At the DFT (r2SCAN) level, PdAs2 (palladium diarsenide) (C2/c) shows a high-frequency dielectric constant of 22.64. At the DFT (r2SCAN) level, LiBiS2 (Fd-3m) shows a high-frequency dielectric constant of 8.54, a frequency of the lowest-lying optic mode at the zone centre of 40 cm-1, a maximum phonon frequency ω_max at Γ (with NAC) of 306 cm-1 and an average frequency of the IR-active modes of 66 cm-1. According to DFT (r2SCAN), LuCuTeSe (P3m1) has a high-frequency dielectric constant of 9.34, a frequency of the lowest-lying optic mode at the zone centre of 67 cm-1 and a highest phonon frequency of 212 cm-1. According to DFT (r2SCAN), ZrNF (R-3m) has a high-frequency dielectric constant of 4.68. According to DFT (r2SCAN), antifluorite sodium oxide has a high-frequency dielectric constant of 2.85, a frequency of the lowest-lying optical mode of 245 cm-1, a maximum phonon frequency ω_max at Γ (with NAC) of 449 cm-1 and a Na vibrational wavenumber (in phase with its own images) of 215 cm-1. At the DFT (r2SCAN) level, MgPd(SO4)2 (P21/c) shows a high-frequency dielectric constant of 3.28, a frequency of the lowest-lying optic mode at the zone centre of 67 cm-1, a maximum phonon frequency ω_max at Γ (with NAC) of 1306 cm-1, a lowest IR-active phonon frequency of 195 cm-1 and a birefringence Δn at zero frequency of 0.63. According to DFT (r2SCAN), Sr2MgWO6 (I4/m) has a high-frequency dielectric constant of 4.05, a frequency of the lowest-lying optic mode at the zone centre of 28 cm-1 and a maximum phonon frequency ω_max at Γ (with NAC) of 853 cm-1. At the DFT (r2SCAN) level, Ba2LaN2Cl (Pc) shows a high-frequency dielectric constant of 5.76. At the DFT (r2SCAN) level, TaO2F (tantalum dioxyfluoride) (P4/mmm) shows a high-frequency dielectric constant of 4.18, a frequency of the lowest-lying optic mode at the zone centre of -158 cm-1 and a maximum phonon frequency ω_max at Γ (with NAC) of 936 cm-1. According to DFT (r2SCAN), Ba2Sr2Ti3GeO12 (Pn-3m) has a high-frequency dielectric constant of 5.34, a frequency of the lowest-lying optic mode at the zone centre of 83 cm-1, a maximum phonon frequency ω_max at Γ (with NAC) of 793 cm-1 and an average frequency of the IR-active modes of 93 cm-1. According to DFT (r2SCAN), HF (Cmc21) has a high-frequency dielectric constant of 1.77, a frequency of the lowest-lying optic mode at the zone centre of 74 cm-1 and a maximum phonon frequency ω_max at Γ (with NAC) of 3312 cm-1. According to DFT (r2SCAN), K2SrTa2O7 (I4/mmm) has a high-frequency dielectric constant of 3.84, a frequency of the lowest-lying optic mode at the zone centre of 67 cm-1 and a maximum phonon frequency ω_max at Γ (with NAC) of 821 cm-1. At the DFT (r2SCAN) level, PdGeS (P213) shows a high-frequency dielectric constant of 25.07. At the DFT (r2SCAN) level, Cs6O2Te (P31m) shows a high-frequency dielectric constant of 3.66. At the DFT (r2SCAN) level, Sr2CdSbP (Cmc21) shows a high-frequency dielectric constant of 9.21. According to DFT (r2SCAN), Mg3SiO4F2 (Pnma) has a high-frequency dielectric constant of 2.46, a frequency of the lowest-lying optic mode at the zone centre of 111 cm-1 and a maximum phonon frequency ω_max at Γ (with NAC) of 1057 cm-1.